Calculated properties

ScZr₂Te₄ [C2/m]
functional: r²SCAN+rVV10
modulus of rigidity: 35 GPa
Young's modulus: 89 GPa

Ba2S3 [P21/c]
functional: DFT (r2SCAN)
modulus of rigidity: 14 GPa
Young's modulus: 36 GPa